First-principles data

wurtzite AlN (P63mc), Be on Al's site next to Mg on Al's site, charge 0, spin 1, about C1 symmetry, nucleus: Al with 4 N at 1.87 to 1.90 Å, 1.88 Å from the atom with the most spin; HSE (remark: the isotropic part lacks core polarization); ²⁷Al Fermi contact coupling A_iso -14.0 MHz; axial part b of the aluminum-27 hyperfine interaction (A∥ = A_iso + 2b) 0.55 MHz
corundum (Al2O3), vanadium-on-Al substitution, charge +1, spin 1/2, about C1 symmetry, nucleus: Al with 6 O at 1.85 to 1.96 Å, 3.28 Å from the atom with the most spin; HSE (remark: the isotropic part lacks core polarization); ²⁷Al Fermi contact coupling A_iso 9.89 MHz; axial part b of the aluminum-27 hyperfine interaction (A∥ = A_iso + 2b) 1.15 MHz